RPBE//r2SCAN+rVV10 run on bare InAs(110), reaction Ti(NMe2)4 → Ti(NMe2)3* + NMe2* (dissociative adsorption), 1.57 nm² cell (remark: r2SCAN+rVV10 missed its lab check on barriers; a higher saddle may lie on the way; the saddle covers only a later part of the step; the saddle covers only part of the step) finished: backward reaction barrier = 0.22 eV
HSE06-D3(BJ)//r2SCAN+rVV10 run on AlN(10-10) surface terminated by one OH per top-layer Al and one H per top-layer N, reaction O-H* + Ti(NMe2)4 → O-Ti(NMe2)3* + HNMe2 (first ligand exchange), 0.93 nm² cell (remark: r2SCAN+rVV10 missed its lab check on barriers; a lower path may exist; other bonds change too) finished: barrier for the back reaction of the adsorbed products = 0.57 eV
RPBE//r2SCAN+rVV10 run on clean (010) face of beta-Ga2O3, etch step PF3(g) → F (on 2 Ga) + PF2 (on 1 Ga and 1 O), with the surface's Ga-O parted (PF3 breaking its P-F bond), 1.37 nm² cell (remark: not checked against measurements; the path starts from an adduct; the saddle covers only a later part of the step; the saddle covers only part of the step; the surface is metastable, as it has a lower form) finished: ΔE‡_rev = 2.03 eV
DFT-r2SCAN run on vacant O site near the interface between SiO2 and relaxed Si0.25Ge0.75(001), 0.1 Å into the Si0.25Ge0.75 from interface 1, total charge +1, reaction: Si-H-Si → Si-Si + H on a nearby anion (remark: one path at one site in one model; the products have a lower arrangement; not checked against measurements) finished: activation energy for the reverse reaction, Ea,r = 1.08 eV, energy change of the reaction (products minus reactants) = 0.83 eV
rev-vdW-DF2//r2SCAN+rVV10 run on α-quartz SiO2(10-10) with 7.6 × 10¹⁴ vicinal silanols cm⁻², etch step (*O)3Si(OH) + HF(g) + NH3(g) → (*O)3SiF + H2O(g) + NH3(g) (HF replacing OH, with NH3 as the proton's relay), 1.31 nm² cell (remark: r2SCAN+rVV10 missed its lab check on barriers; a higher saddle may lie on the way; the saddle covers only a later part of the step; the saddle covers only part of the step) finished: transition-state energy relative to the adsorbed products = 0.64 eV
HISS run on near-interface Si dangling bond with three Si back-bonds at HfSiO4/Si(001), 0.6 Å into the Si from interface 1, the upper (001) face of Si against HfSiO4, total charge +1, reaction: Si-H + H in a bond of the channel → bare Si + H2 (remark: one path at one site in one model; the H2 is bound to the site; the same calculation in HSE06 missed its lab check) finished: activation energy for the reverse reaction, Ea,r = 0.58 eV
HSE06-D3(BJ)//r2SCAN+rVV10 run on unpassivated β-Si3N4(0001), reaction SiCl3* → SiCl2* + Cl* (further dissociation; following Si2Cl6 → SiCl3* + SiCl3*; the grafted Si is bonded to one N of the surface; SiCl3 = trichlorosilyl), 1.50 nm² cell (remark: not checked against measurements; other bonds change too; the starting surface has a lower form) finished: backward reaction barrier = 3.64 eV
HISS run on an O vacancy near the interface of orthorhombic Hf0.5Zr0.5O2(100) on amorphous Al2O3, 0.8 Å into the orthorhombic Hf0.5Zr0.5O2 from interface 1, total charge 0, reaction: the O vacancy + H2 → 2 H on its cations (remark: one path at one site in one model; the bonds that change differ from those named; a carrier stays in the bands, so the reacting atoms have another charge; not checked against measurements) finished: activation energy for the reverse reaction, Ea,r = 0.70 eV
HSE06-D3(BJ)//r2SCAN+rVV10 run on GaN(10-10), with one F on each top Ga and one H on each top N, etch step *GaF + *N + HF(g) + HF(g) → *GaF-F + *N-H + HF(g) (HF splitting its H-F bond over GaF and N, with a second HF as the proton's relay), 0.99 nm² cell (remark: not checked against measurements; a higher saddle may lie on the way; a lower path may exist; the molecule first splits at other atoms; the saddle covers only a later part of the step; the saddle covers only part of the step) finished: transition-state energy relative to the adsorbed products = 1.01 eV
DFT-r2SCAN run on O-vacancy defect near the interface of an amorphous Al2O3 film on amorphous SiO2, 6.1 Å into the amorphous SiO2 from interface 1, total charge 0, reaction: among the atoms of Si-Si + H2O, a step that breaks O-H and forms Si-H (remark: one path at one site in one model; a more direct path may be much lower; may include a change elsewhere in the stack; the top is that of the reactants' approach, before the bond breaks; the bond breaks after this top; not checked against measurements) finished: activation energy for the reverse reaction, Ea,r = 3.51 eV
RPBE//r2SCAN+rVV10 run on amorphous Si2N2O with 1.7 NH2, 3.4 OH and 3.4 NH per nm², etch step (*N)(*O)2Si(NH2) + HCl(g) → (*N)(*O)SiCl(NH2) + *OH (HCl breaking the Si-O back bond), at the Si that starts bonded to O at 1.63, O at 1.64, N at 1.71 and N at 1.72 Å, whose 1.63 Å bond breaks, 1.18 nm² cell (remark: r2SCAN+rVV10 missed its lab check on barriers; a higher saddle may lie on the way; its edge-sharing tetrahedra may be unusually reactive; one patch of a glass that a learned potential made; one site of one small amorphous model; the saddle covers only a later part of the step; the saddle covers only part of the step; the surface is metastable, as it has a lower form) finished: ΔE‡_rev = 0.31 eV
DFT-r2SCAN run on regular Si–O bond near the SiO2/4H-SiC interface on the polar faces, 0.1 Å into the amorphous SiO2 from interface 1, the Si face, (0001), of 4H-SiC against SiO2, total charge 0, reaction: Si-O + H2O → Si-OH + H-O (remark: one path at one site in one model; the bonds that change differ from those named; the climb out of an intermediate well exceeds this barrier; more than one step, with one saddle converged; not checked against measurements) finished: activation energy for the reverse reaction, Ea,r = 0.18 eV
HSE06-D3(BJ)//r2SCAN+rVV10 run on hydroxylated anatase TiO2(001), with 4.7 terminal OH per nm², reaction O-Ti(OiPr)3* + H2O → O-Ti(OH)(OiPr)2* + iPrOH (co-reactant's ligand exchange; following O-H* + Ti(OiPr)4 → O-Ti(OiPr)3* + iPrOH; the grafted Ti is bonded to one O and one OH of the surface), 1.28 nm² cell (remark: r2SCAN+rVV10 missed its lab check on barriers; a higher saddle may lie on the way; a lower path may exist; other bonds change too; the saddle covers only a later part of the step; the saddle covers only part of the step) finished: barrier for the back reaction of the adsorbed products = 0.06 eV
HSE06-D3(BJ)//r2SCAN+rVV10 run on clean (001) surface of germanium with 2×1 periodicity, reaction InCl3(g) → InCl2* + Cl* (dissociative adsorption; the two halves go to neighbouring atoms of two dimers in one row) at whichever two nearby dimer atoms give the lowest path (bare Ge and bare Ge), 2.56 nm² cell (remark: r2SCAN+rVV10 missed its lab check on barriers; a lower path may exist; a state with two lone dangling bonds may have a lower, spin-polarized form; other bonds change too; the saddle may be that of another motion) finished: backward reaction barrier = 0.50 eV
DFT-HSE06 run on SiO2 on Si0.75Ge0.25(110) strained to Si, Si dangling bond (backed by three Si, a centre of the Pb family) near the interface, 0.7 Å into the Si0.75Ge0.25 from interface 2, total charge 0, reaction: Si• + H2O → Si-OH + H (remark: one path at one site in one model; the bonds that change differ from those named; the released atom ends up bonded, not free; the products have a lower arrangement; not checked against measurements) finished: activation energy for the reverse reaction, Ea,r = 0.60 eV
r2SCAN+rVV10 run on otherwise clean InN(10-10), reaction Mg(C5H5)2(g) + NH2* → NH(MgC5H5)* + C5H6(g) (exchange with a surface group; the two bonds swap partners) at a surface In atom, a neighbouring N bears H, 1.61 nm² cell (remark: not checked against measurements; a higher saddle may lie on the way; a lower path may exist; the saddle covers only a later part of the step; the saddle covers only part of the step; the surface rearranged as it relaxed) finished: barrier for the back reaction of the adsorbed products = 1.32 eV
r2SCAN+rVV10 run on hydroxylated rutile SnO2(110), with 4.7 terminal OH and 4.7 bridging OH per nm², reaction O-H* + SiH3(NiPr2) → O-SiH3* + HNiPr2 (first ligand exchange), 1.29 nm² cell (remark: this method missed its lab check on barriers; a higher saddle may lie on the way; a lower path may exist; other bonds change too; sensitive to the slab's thickness; the by-product is still bonded) finished: barrier for the back reaction of the adsorbed products = 0.18 eV
r2SCAN+rVV10 run on a Si dangling bond (backed by three Si) near the interface of Al2O3 on Si(001), 0.5 Å into the Si from interface 2, the lower (001) face of Si against Al2O3, total charge 0, reaction: Si-H + H2O → Si-OH + H2 (remark: one path at one site in one model; not checked against measurements) finished: activation energy for the reverse reaction, Ea,r = 2.14 eV
rev-vdW-DF2//r2SCAN+rVV10 run on bare (110) surface of GaSb, etch step *GaCl + HCl(g) → *GaCl-Cl + H (on 1 Sb) (HCl splitting its H-Cl bond; once the site has reacted with 1 HCl), 1.58 nm² cell (remark: not checked against measurements; a higher saddle may lie on the way; other bonds change too; the product isn't quite the equation's; the saddle covers only a later part of the step; the saddle covers only part of the step) finished: ΔE‡_rev = 0.55 eV
ωB97M-V//r2SCAN+rVV10 run on hydroxylated ZnO (wurtzite) (0001), 5.6 bridging OH/nm^2, reaction OH* + EtSH → SEt* + H2O (surface group's replacement), 1.08 nm² cell (remark: not checked against measurements; a higher saddle may lie on the way; the polar slab has an unscreened field; the product isn't quite the equation's; the saddle covers only a later part of the step; the saddle covers only part of the step) finished: barrier for the back reaction of the adsorbed products = 0.03 eV
LC-ωPBE run on Si dangling bond backed by two O and one Si near the SiO2/Si(110) interface, 1.4 Å into the amorphous SiO2 from interface 1, total charge 0, reaction: among the atoms of Si• + H2S, a step that breaks S-H and forms Si-H (remark: one path at one site in one model; a more direct path may be much lower; the products have a lower arrangement; not checked against measurements) finished: activation energy for the reverse reaction, Ea,r = 0.57 eV
rev-vdW-DF2//r2SCAN+rVV10 run on m-HfO2(-111) chlorinated to 9.2 Cl per nm², ligand transfer Cl* + H(Me2amd) → Me2amd* + HCl (Me2amd = N,N'-dimethylacetamidinate), which hands Me2amd to a top Hf atom (originally bonded to 4 O and 3 Cl), 1.31 nm² cell (remark: r2SCAN+rVV10 missed its lab check on barriers; a far lower form of the product probably exists; a lower path may exist; a surface atom is also pulled from its site; includes the strain of a crowded layer; the saddle may be that of another motion) finished: ETS − E_products(ads) = 0.29 eV
RPBE run on vacant O site near the junction of GeO2 with the (001) surface of Ge, 0.6 Å into the amorphous GeO2 from interface 1, total charge 0, reaction: among the atoms of Ge-Ge + NH3, a step that breaks N-H and forms Ge-H (remark: one path at one site in one model; a more direct path may be much lower; an end point may not be fully relaxed; not checked against measurements) finished: activation energy for the reverse reaction, Ea,r = 0.23 eV
RPBE//r2SCAN+rVV10 run on otherwise hydrogen-covered Al0.25Ga0.75N(0001) surface, reaction Mg(C5H5)2(g) + NH2* → NH(MgC5H5)* + C5H6(g) (exchange with a surface group; the two bonds swap partners) at a surface Ga atom, H on three top atoms in four, a neighbouring Ga bears H, 1.04 nm² cell (remark: not checked against measurements; a higher saddle may lie on the way; one random arrangement of the alloy; the saddle covers only a later part of the step; the saddle covers only part of the step; the surface rearranged as it relaxed) finished: barrier for the back reaction of the adsorbed products = 1.05 eV
DFT-HSE06 run on oxygen vacancy near the Al2O3/Al0.25Ga0.75N(0001) interface, 1.7 Å into the amorphous Al2O3 from interface 2, the N face, (000-1), of Al0.25Ga0.75N against Al2O3, total charge +1, reaction: H in the O vacancy → the vacancy + H on a nearby anion (remark: one path at one site in one model; a higher saddle may be missing; the products have a lower arrangement; not checked against measurements) finished: activation energy for the reverse reaction, Ea,r = 0.67 eV